Within rev-vdW-DF2//r2SCAN+rVV10, the reaction O(g) → O(surface) on copper (110) surface, bare before adsorption, with 22.3 × 10¹⁴ O atoms/cm² adsorbed (0.72 nm² surface cell) (remark: r2SCAN+rVV10 missed its lab check; a rebuilt layer, which a real surface needn't reach; r2SCAN+rVV10's magnetism here may be an artefact) is found to have an average reaction energy from zero to this coverage of -4.53 eV.
The reaction HfCl3* → HfCl2* + Cl* (further dissociation; following HfCl4 → HfCl3* + Cl*; the grafted Hf is bonded to three O of the surface) on bare anatase TiO2(101) (1.16 nm² cell) was studied in r2SCAN+rVV10, where its q_B(reacting Hf, TS) equals 2.60 e and its q_B(reacting Cl, TS) equals -0.58 e.
Within HSE06 + Boltzmann transport with a constant mean free path, TaIrTe4 (Pmn21) (r2SCAN structure, axes a < b < c) (remark: the same calculation in r2SCAN missed its lab check; without dispersion, so weakly bound layers or chains may lie too far apart; its Fermi surface is small, so slight doping could change this greatly; this method found a gap on its coarse mesh, which may be false; so anisotropic that a polycrystal's value can lie far from the mean; numerically unsure, as it hardly conducts in one direction) is found to have an apparent carrier concentration from the magnitude of the mean Hall coefficient at 295 K of 0.0179 ×10²² cm⁻³.
the reaction star-C4* → CCC* + C* on Si-terminated C54-TiSi2(111) (star-C4: three bare carbon atoms around a fourth) was studied in RPBE//rev-vdW-DF2 (remark: the surface itself rearranges), where its activation energy from the adsorbed reactant equals 1.04 eV.